At the DFT-HSE06 level, Ca on Hf's site next to Si on Hf's site in monoclinic HfO2 [P21/c] (remark: the host may rearrange around Ca_Hf–Si_Hf(0)) shows a metastable transition level above valence band (0/-1) of 1.79 eV and a metastable transition level below conduction band (0/-1) of 3.90 eV.
According to r2SCAN with HSE06 band edges, sulfur on the cadmium site in CdBeS2 [I-42d] (in the growth that favours it most) has a formation energy with Fermi level in mid gap of 1.85 eV.
According to DFT-r2SCAN, the (001) surface of orthorhombic KCdF3 [Pnma] (ending in 2 F over F, from the bulk band edges) has an ionization potential of 7.40 eV.
At the r2SCAN+rVV10 with HSE06 band edges level, an indium self-interstitial in strontium indium sulfide (SrIn2S4) [Fddd] (remark: further charges may be stable) shows a unpaired electrons (charge +3) of 0.00, a unpaired electrons (charge +2) of 1 and a unpaired electrons (charge +1) of 0.00.
At the DFT-r2SCAN level, kesterite-type Ag2ZnGeSe4 shows an energy above hull of 0.0 meV/atom, a cohesive energy of 3.05 eV/atom and a density of 5.60 g/cm³.
At the DFT-r2SCAN level, a LaCrSe3(101) slab [Pnma] (terminated by Se over La) shows an outer atoms move out from slab middle (Se) of 0.00 Å.
According to DFT-r2SCAN, the (100) surface of HfPdSb [Pnma] (ending in Hf over Pd) has a work function of 3.47 eV.
According to DFT-HSE06, a BaCa4Cu2N4(001) slab [P4/ncc] (terminated by 4 Ca over 4 N, from the bulk band edges) has an electron affinity of 1.60 eV.